* Sc-doped monoclinic Hf$_{0.25}$Zr$_{0.75}$O$_2$ (P21/c) with Sc on 6.25% of cation sites and charge-compensating vacancies on 1.56% of O sites, fully relaxed, single Zr$_{23}$Hf$_7$Sc$_2$O$_{63}$ SQS: r²SCAN+rVV10 effective number of nearest neighbors of O 3.4, average first-shell bond length of O 2.136 Å
* amorphous SiO$_2$ surface with an OH density of 4.1 nm⁻², reaction O-H* + Hf(MeCp)2Me(OMe) → O-Hf(MeCp)2(OMe)* + CH4 (Hf(MeCp)2Me(OMe) = methoxo(methyl)bis(methylcyclopentadienyl)hafnium) at a full inhibitor layer of trimethoxy(propyl)silane (bound by Si(nPr)(OMe)3 + H* → SiC5H13O2* + CH4O; 2.8 per nm²), 1.45 nm² surface unit cell, gas-phase pressure of 10 Pa: transition-state theory on rev-vdW-DF2//r²SCAN+rVV10 (remark: not checked against measurements; a structure isn't fully relaxed; from a constrained structure, not a true saddle; one patch of a glass that a learned potential made; the slab has a lower form; with estimated vibrations) common logarithm of the forward reaction rate coefficient (per second, from the adsorbed state) at 250 °C -31.1
* oxidation of the In–As bond in the InAs cluster model In(OH)$_2$(H$_2$O)-AsH$_2$ by H$_2$O$_2$ in aqueous solution, reactants plus 3 explicit H2O, etchant conc. 1 M, multistep oxidative route: PBE0-D3(BJ)/SMD//B3LYP-D4 (remark: this method missed its lab check; includes the metal's uptake of water; the metal may hold too few waters) free energy of the pre-reaction complex with respect to the isolated reactants at 25 °C -20.2 kJ mol⁻¹, Gibbs energy of the first transition state relative to the separated reactants (As-O forms, O-O breaks and 2 H transfers, 25 °C) 86.0 kJ/mol, Gibbs energy of the first intermediate relative to the separated reactants (with the bond whole and no new group other than water on the metal after the oxidant has split, 25 °C) -247.0 kJ/mol, ΔG‡ of TS2 (2 H transfers) measured from the separated reactants at 25 °C -244.0 kJ mol⁻¹, Gibbs energy of the second intermediate relative to the separated reactants (with the bond whole and no new group other than water on the metal after the oxidant has split, 25 °C) -262.0 kJ/mol, ΔG(TS3, In–As cleavage) vs. separated reactants at 25 °C -232.6 kJ mol⁻¹
* second transition state in the aqueous cleavage of the Si-Si bond of Si(AsH2)(SiH3)(OH)-SiH3 (a cluster model of silicon with arsenic) by OH⁻, 3 further explicit waters, etchant at 1 mol/L, associative path; at this point: Si-Si breaks: ωB97M-V/SMD//B3LYP-D4 Si–Si(leaving group) Wiberg bond index 0.14, net atomic charge of the silicon centre from intrinsic atomic orbitals 1.11 e, IAO-derived partial atomic charge on the Si being displaced -0.28 e
* AlN (aluminium nitride), Ni$_\text{i}$, neutral defects, 1 × 10²⁰ cm⁻³, directionally averaged: HSE06 (partly with r²SCAN force constants) + T-matrix and Boltzmann transport (remark: the same calculation in r2SCAN missed its lab check) lattice thermal conductivity κ$_L$ at 300 K with the defect modeled as a massless force-constant perturbation 220 W/(m·K)
* N at the Σ27 (115)[1-10] symmetric tilt grain boundary in fcc Cu, one solute atom per 1.00 nm²: RPBE (remark: only its sign in r2SCAN was checked against measurements) Rice-Wang ΔW$_{sep}$ per solute, no solute migration to a better surface site after cleavage (< 0 embrittling) -0.24 eV
* amorphous InGaO_x (In/Ga = 2/1), In atom (bonded to 5 O at 1.99 to 2.23 Å), sample 1, generated by quenching, no defect introduced: HSE06 on r²SCAN geometries (remark: such values missed their lab check, which had only other elements; a learned potential made the glass; the sign means little, as η is near 1) ¹¹⁵In quadrupole coupling C_Q (eQV_zz/h) 222 MHz
* elementary step CH$_3$C(CH)NH$_2$* + * → CH$_3$C(C)NH$_2$* + H* on Co(0001): rev-vdW-DF2 (remark: not checked against measurements) reaction energy E$_{rxn}$, non-interacting separate adsorbates -0.10 eV
* Si (Fd-3m), slip by 1/2[1-10] on (111), in the shuffle set, with 2×10²⁰ free electrons per cm³: LDA on r²SCAN geometries (remark: not checked against measurements) γ$_{us}$ (normal and lateral relaxation) 1391 mJ/m²
* α-beryllium monoxide, Si$_\text{Be}$: hybrid DFT (HSE06) (remark: the host's gap may be too narrow) (+2/0) defect level above the top of the valence band 6.36 eV, (+2/0) defect level below the bottom of the conduction band 3.21 eV, (0/−2) defect level above the top of the valence band 7.75 eV, (0/−2) defect level below the bottom of the conduction band 1.81 eV
* a free-standing (101) film of 5 cation layers cut from tetragonal (P42/nmc) HfO2, indexed on a 3.6 × 3.6 × 5.2 Å cell, with 1 × (3 O replaced by 2 N) on each face per 45 Å² cell: r²SCAN+rVV10 (remark: not checked against measurements; it may have no barrier to the lower form; only metastable; the k-mesh can miss a band edge) electron affinity (EA) based on the bulk conduction band edge, averaged over the top and bottom surfaces 2.00 eV
* Ru(10$\bar{1}$1) with an adsorbed PhEt layer, 0.93 nm² cell, PhEt: ethylbenzene: optB88-vdW//rev-vdW-DF2 (remark: not checked against measurements) ΔE$_{ads}$ per adsorbate (mean, 1.1 nm^-2, negative = exothermic) -2.55 eV, ΔE$_{ads}$ per adsorbate (mean, 2.2 nm^-2, negative = exothermic) -2.20 eV, ΔE$_{ads}$ per adsorbate (mean, 3.2 nm^-2, negative = exothermic) -1.42 eV
* 4H-SiC(000$\bar{1}$) with H on all other sites, reaction NH3(g) → NH2* + H* (dissociative adsorption) at two neighbouring top atoms (bare C and bare C), surface supercell of 0.98 nm²: rev-vdW-DF2//r²SCAN+rVV10 (remark: r2SCAN+rVV10 missed its lab check on barriers; a spin crossing wasn't calculated) activation energy with respect to the adsorbed reactant 0.02 eV, saddle-point energy relative to the separated reactants -1.22 eV, activation energy of the reverse reaction 1.87 eV
* amorphous mixed oxide of indium, gallium and zinc in the atomic proportions 2:1:3, O atom (bonded to 1 Ga and 2 Zn; 2.95 Å from the defect) at an O vacancy holding two H (charge 0; as two H on metals; the missing O was bonded to 1 In, 1 Ga and 2 Zn; nearest metals Ga at 1.9 Å, Zn at 2.1 Å, Zn at 2.1 Å, In at 2.4 Å and Zn at 3.3 Å): HSE06 on r²SCAN geometries (remark: such values missed their lab check; a learned potential made the glass) oxygen-17 quadrupolar coupling C_Q -3.67 MHz
* hcp Ti (22$\bar{4}$1)[1$\bar{1}$00] symmetric tilt grain boundary: DFT (r2SCAN) (remark: not checked against measurements; r2SCAN puts another bulk phase lower; the work of separation may be too high; may not be converged; may depend on the cell's size) work of separation 3.47 J/m2
* neutral Mg atom interacting with a neutral Y atom in vacuum, lowest electronic state found, relative to the separated-atom limit: scalar-relativistic CCSD(T) (remark: not checked against measurements) pair potential V(r) at r = 3 Å -0.013 eV